Computed values

[HSE06] In4Al3N7 [I-4m2, tetragonal], C_N (site 3 of 4), C doping level: 7.14%: computed widest DOS gap near the Fermi level EF = 0.909 eV, computed E_LUMO − E_HOMO = 0.000 eV